Simulation summary

[DFT-r2SCAN] intermetallic Sr2Rh2Al (Immm): density of states at the Fermi level = 0.47 per eV per atom
[DFT-r2SCAN] K2BiMoO4(PO4) (Ibca): average QTAIM charge of K = 0.89 e, average QTAIM charge of Bi = 2.15 e, average QTAIM charge of Mo = 2.69 e, average QTAIM charge of P = 3.86 e, average QTAIM charge of O = -1.31 e